Hf$_2$NbTi$_5$Si$_8$ (Pmm2, No. 25) was studied in optB88-vdW, where its calculated bandgap energy equals 0.0 eV.